First-principles data

1. Fe2PbSi in P4/mmm: WC (remark: doubtful: it includes the strain energy of another functional's geometry) formation energy per atom 0.17 eV per atom
2. LaCdPO in R-3m: mBEEF (remark: doubtful: it includes the strain energy of another functional's geometry) formation energy per atom -1.98 eV per atom
3. CrCo4Ga3 in Pmmm: MACE-MPA-0 (machine-learned potential) formation energy per atom -0.17 eV per atom
4. PtNi5 in P-62m: WC (remark: doubtful: it includes the strain energy of another functional's geometry) formation energy per atom 0.00 eV per atom
5. MgAt2 in I-42d: optB86b-vdW (remark: doubtful: it includes the strain energy of another functional's geometry) formation energy per atom -0.96 eV per atom
6. AuSi2 in Pbca: r2SCAN formation energy per atom 0.12 eV per atom
7. IrNiCu2 in C2/m: PBEsol formation energy per atom 0.06 eV per atom
8. Zr4GaB in P4/mcc: BLYP (remark: doubtful: it includes the strain energy of another functional's geometry) formation energy per atom -0.33 eV per atom